DFT results

Q: What does r2SCAN+rVV10 give for Pb3O2 [P4/nmm, #129]?
A: The E_form is -0.93 eV atom⁻¹.

Task: estimate the r²SCAN result for Sc2BaO4 [Pnma, #62].
Answer: E_form -3.56 eV atom⁻¹